Simulation summary

K6InF12 in R-3 / r²SCAN shifted to the HSE06 gap / lowest photon energy with direct absorption coefficient α_dir ≥ 1 μm⁻¹ 3.65 eV / theoretical energy difference ΔE (absorption onset minus band gap) 0.18 eV / lowest photon energy with direct absorption coefficient α_dir ≥ 10 μm⁻¹ 5.06 eV / direct absorption coefficient at 589 nm 0.00 per μm / maximum theoretical PV efficiency for a 0.5-micrometer-thick absorber (direct absorption only) 0.5 %
LiZnGaF6 in P42nm / r²SCAN shifted to the HSE06 gap / lowest photon energy with direct absorption coefficient α_dir ≥ 1 μm⁻¹ 8.11 eV / theoretical energy difference ΔE (absorption onset minus band gap) 0.64 eV / lowest photon energy with direct absorption coefficient α_dir ≥ 10 μm⁻¹ 8.87 eV / direct absorption coefficient at 589 nm 0.00 per μm / maximum theoretical PV efficiency for a 0.5-micrometer-thick absorber (direct absorption only) 0.0 %